Calculated properties

compound & space group & functional & magnetisation with spins free to turn [T] & net moment per magnetic atom with spins free to turn [μB] \\
\hline
KMn$_2$ScS$_4$ & P$\bar{3}$m1 & r2SCAN & 0.00 & 0.00 \\